DFT results

crystal  case  functional  remark  log10 of the rate constant of crossing the barrier in s⁻¹ (from the adsorbed state, 25 °C)  log10 of the rate constant of crossing the barrier in s⁻¹ (from the adsorbed state, 250 °C)  log10 of the rate constant of crossing the barrier in s⁻¹ (from the adsorbed state, 600 °C)
hydroxylated α-quartz SiO2(0001) with 9.7 geminal silanols per nm²  etch step (*O)2Si(OH)2 + HF(g) + NH3(g) → (*O)SiF(OH)2 + *OH + NH3(g) (HF breaking the Si-O back bond, with NH3 as the proton's relay), 1.44 nm² cell  transition-state theory on r²SCAN+rVV10  this method missed its lab check on barriers; a lower path may exist; the products lie above the transition state  -13.0  -2.0  3.9